- LuCN in C2/m: DFT (r2SCAN) mean distance from the Lu site to its 4 nearest neighbours 2.291 Å